formation of the SiHCl2⁻ fragment ion from gas-phase Si2HCl5⁻ by neutral loss of SiCl3 (parent molecule: pentachlorodisilane) was studied in ωB97M-V//ωB97X-D3(BJ) (remark: not checked against measurements), where its dissociation energy at 0 K equals 1.94 eV. the gas-phase dissociation BMeI2⁻ → BMeI⁻ + I was studied in ωB97M-V//ωB97X-D3(BJ) (remark: not checked against measurements), where its dissociation energy at 0 K equals 3.07 eV. Within ωB97M-V//ωB97X-D3(BJ), the gas-phase dissociation MoF4(OH)⁺ → MoF4 + OH⁺ (remark: not checked against measurements; a structure keeps a stray imaginary mode) is found to have a dissociation energy at 0 K of 6.58 eV. Within ωB97M-V//ωB97X-D3(BJ), gas-phase elimination of an atomic hydrogen anion from WH2Cl4⁻ to leave WHCl4 (remark: not checked against measurements) is found to have a dissociation energy at 0 K of 4.66 eV. the gas-phase dissociation GeH2(iPr)⁻ → GeH2 + iPr⁻ was studied in ωB97M-V//ωB97X-D3(BJ) (remark: not checked against measurements), where its dissociation energy at 0 K equals 3.61 eV. the gas-phase dissociation Ru(PhEt)(dmbd)⁺ → Ru(dmbd)⁺ + PhEt (PhEt: ethylbenzene, dmbd: 2,3-dimethylbutadiene) was studied in ωB97M-V//ωB97X-D3(BJ) (remark: not checked against measurements), where its dissociation energy at 0 K equals 3.15 eV. Within ωB97M-V//ωB97X-D3(BJ), WFCl2⁺ → F⁺ + WCl2 in the gas phase (remark: not checked against measurements; a ground state's spin is unsure) is found to have a dissociation energy at 0 K of 14.84 eV. the gas-phase dissociation ZnCl2(OMe2)⁺ → ZnCl2⁺ + Me2O was studied in ωB97M-V//ωB97X-D3(BJ) (remark: not checked against measurements), where its dissociation energy at 0 K equals 2.38 eV. the gas-phase dissociation InMeCl2⁺ → InCl2 + CH3⁺ was studied in ωB97M-V//ωB97X-D3(BJ) (remark: not checked against measurements), where its dissociation energy at 0 K equals 2.55 eV. Within ωB97M-V//ωB97X-D3(BJ), SiCl3(NH3)⁺ → Cl⁺ + SiCl2(NH3) in the gas phase (remark: not checked against measurements) is found to have a dissociation energy at 0 K of 9.95 eV. Within ωB97M-V//ωB97X-D3(BJ), the gas-phase dissociation TaCl2(OMe)⁻ → TaCl2 + OCH3⁻ (remark: not checked against measurements; a ground state's spin is unsure) is found to have a dissociation energy at 0 K of 4.43 eV. the gas-phase dissociation VMe2⁺ (rearranged) → VMe⁺ + CH3 was studied in ωB97M-V//ωB97X-D3(BJ) (remark: not checked against measurements; a structure keeps a stray imaginary mode), where its dissociation energy at 0 K equals 2.68 eV.